Formula, Case, Theory, Remark, Minimum energy thermochemically required for the reaction at 0 K [eV]
gas-phase ion-pair formation e⁻ + RhMeF2 → RhMeF⁺ + F⁻ + e⁻, -, CCSD(T)//ωB97X-D3(BJ), not checked against measurements, 9.68
the gas-phase dissociative ionization e⁻ + NCl → N⁺ + Cl + 2 e⁻, -, PBE0-D3(BJ)//ωB97X-D3(BJ), not checked against measurements, 17.70
gas-phase ion-pair formation e⁻ + PH(tBu) → PH⁻ + tBu⁺ + e⁻, -, r2SCAN-D4//ωB97X-D3(BJ), not checked against measurements, 8.15
gas-phase dissociative ionization e⁻ + SeCl(OEt) → Se(OEt)⁺ + Cl + 2 e⁻, -, B2GP-PLYP-D3(BJ)//ωB97X-D3(BJ), not checked against measurements, 11.05
CoFCl + Cl⁺ + 2e⁻ channel in the electron ionization of gas-phase CoFCl2, -, PBE0-D3(BJ)//ωB97X-D3(BJ), not checked against measurements, 15.04
the gas-phase dissociative electron attachment e⁻ + CH2BrI → CH2I + Br⁻, -, r2SCAN-D4//ωB97X-D3(BJ), not checked against measurements, -0.72
dissociative electron capture by gaseous AlH2(NCO) to form the AlH2⁻ anion and neutral NCO, -, ωB97M-V//ωB97X-D3(BJ), not checked against measurements, 4.27
the gas-phase ion-pair formation e⁻ + GeCl2(NH3) → GeCl2⁻ + NH3⁺ + e⁻, -, CCSD(T)//ωB97X-D3(BJ), not checked against measurements, 9.54
ion-pair production in the gas phase (e + ReO2H → ReO2⁺ + H⁻ + e), -, CCSD(T)//ωB97X-D3(BJ), not checked against measurements; a ground state's spin is unsure, 11.72
the gas-phase dissociative electron attachment e⁻ + MoO2Cl(OH) → MoO2Cl + OH⁻, -, PBE0-D3(BJ)//ωB97X-D3(BJ), not checked against measurements, 2.94
"dissociative electron ionisation of an isolated TiBr3 molecule into TiBr2⁺, atomic bromine and 2 outgoing electrons", -, ωB97M-V//ωB97X-D3(BJ), not checked against measurements, 11.66
gas-phase negative ion formation via e⁻ + GaClI2 → GaClI⁻ + I, -, ωB97M-V//ωB97X-D3(BJ), not checked against measurements, -0.44
gas-phase dissociative electron attachment e⁻ + SnMe2(SiH3) → SnMe2⁻ + SiH3, -, PBE0-D3(BJ)//ωB97X-D3(BJ), not checked against measurements, 0.92
gas-phase dissociative electron attachment e⁻ + InCl3(NCMe) → InCl2(NCMe)⁻ (as loosely held pieces) + Cl, NCMe: acetonitrile, B2GP-PLYP-D3(BJ)//ωB97X-D3(BJ), not checked against measurements, 0.69
"electron-induced cleavage of a free SeO(OH)2 molecule into neutral SeO(OH), the OH⁺ fragment ion and 2 outgoing electrons", -, CCSD(T)//ωB97X-D3(BJ), not checked against measurements, 15.85
the gas-phase ion-pair formation e⁻ + SnCl4(NH3) → SnCl3(NH3)⁺ + Cl⁻ + e⁻, -, B2GP-PLYP-D3(BJ)//ωB97X-D3(BJ), not checked against measurements, 6.85
CF3C + N⁺ + 2e⁻ channel in the electron ionization of gas-phase CF3CN, parent molecule: trifluoroacetonitrile, ωB97M-V//ωB97X-D3(BJ), -, 23.76
"dissociative electron ionisation of an isolated HfCl2Br molecule into HfClBr⁺, atomic chlorine and 2 outgoing electrons", -, PBE0-D3(BJ)//ωB97X-D3(BJ), not checked against measurements, 12.58
the gas-phase dissociative ionization e⁻ + IrHCl → IrH⁺ + Cl + 2 e⁻, -, CCSD(T)//ωB97X-D3(BJ), not checked against measurements, 12.06
gas-phase dissociative electron attachment e⁻ + TiMe2 → TiMe⁻ + CH3, -, ωB97M-V//ωB97X-D3(BJ), not checked against measurements, 1.97
ion-pair production in the gas phase (e + CF2Br2 → CFBr2⁺ + F⁻ + e), -, CCSD(T)//ωB97X-D3(BJ), not checked against measurements, 9.49
gas-phase dissociative ionization e⁻ + AlMe2(NH3) → AlMe2⁺ + NH3 + 2 e⁻, -, r2SCAN-D4//ωB97X-D3(BJ), not checked against measurements, 7.14
the gas-phase dissociative ionization e⁻ + C2H6 → C2H5 + H⁺ + 2 e⁻, parent molecule: ethane, PBE0-D3(BJ)//ωB97X-D3(BJ), -, 17.76
the gas-phase dissociative electron attachment e⁻ + Fe(CO)3(PH3) → Fe(CO)2(PH3)⁻ + CO, -, ωB97M-V//ωB97X-D3(BJ), not checked against measurements; the double hybrid and the other functionals disagree; a ground state's spin is unsure, 0.64